Calculated properties

Cu₂NiSiO₅ in C2/m, monoclinic / r2SCAN+U shifted to the HSE06 gap / onset of direct absorption at 1 per μm: 3.60 eV / calculated onset above band gap: 0.06 eV / onset of direct absorption at 10 per μm: 3.86 eV / direct absorption at 589 nm: 0.00 per μm / efficiency of an ideal solar cell 0.5 μm thick by direct absorption: 0.8 %
Au₁₀Zn₂Bi in Fmmm, orthorhombic / r2SCAN / calculated band gap with spin-orbit coupling: 0.00 eV
SrLa5Zn4 in P4/mmm / r2SCAN / shear modulus: 19.4 GPa / Young's modulus: 48.8 GPa / Poisson ratio: 0.26 / density: 5.69 g/cm³ / hydrostatic bulk modulus: 33.6 GPa / universal anisotropy index: 0.34
C13H10CdFNO5 in P-1 / r2SCAN+rVV10 / electrons per atom (filled shells, C 2p): 2.6 / band centre from the valence band top (filled shells, C 2p): -4.67 eV / electrons per atom (filled shells, O 2p): 4.8 / band centre from the valence band top (filled shells, O 2p): -3.00 eV / electrons per atom (filled shells, F 2p): 5.3 / band centre from the valence band top (filled shells, F 2p): -5.32 eV
Nb₅GaP₂ in I4/mcm, tetragonal / r2SCAN / elastic constant (C11): 336 GPa / elastic constant (C12): 129 GPa / elastic constant (C13): 119 GPa / elastic constant (C33): 346 GPa / elastic constant (C44): 120 GPa / elastic constant (C66): 113 GPa
Sc₂ZrGa₃ in Cmmm, orthorhombic / r2SCAN / width of hyperbolic range: 0.00 eV / mean interband ε2 from 800 to 2500 nm: 31
CsCuMnBr₆ in P1, triclinic / r2SCAN+U+rVV10 / field gradient Vzz (Cs): 4.02 ×10²¹ V/m² / field gradient's asymmetry (Cs): 0.50 / quadrupole coupling size (Cs): 0.333 MHz / highest NQR line (Cs): 0.070 MHz / field gradient Vzz (Cu): -11.3 ×10²¹ V/m² / field gradient's asymmetry (Cu): 0.39
Zr4Sb2AsP in P-3m1 / r2SCAN / unscreened plasma energy of free electrons: 2.40 eV / least unscreened plasma energy over polarisations: 1.98 eV / lowest plasmon: 17.75 eV / sunlight absorbed by an opaque piece: 48 % / daylight through a 10 nm film: 27 % / width of hyperbolic range: 0.00 eV
Na₂PbTcF₈ in P2/m, monoclinic / r2SCAN / formation energy: -2.66 eV per atom
La₂Pd₅Ga in I4mm, tetragonal / r2SCAN / mean Bader charge (La): 1.59 e / mean Bader charge (Pd): -0.69 e / mean Bader charge (Ga): 0.27 e
NaMg4Os2H13 in P63/mmc / r2SCAN shifted to the HSE06 gap / refractive index at 589 nm (across c): 2.11 / refractive index at 589 nm (along c): 2.06
Tb₅Ge₃C in P6₃/mcm, hexagonal / r2SCAN / reflectance (450 nm): 41 % / reflectance (550 nm): 46 % / reflectance (633 nm): 41 % / reflectance (650 nm): 41 %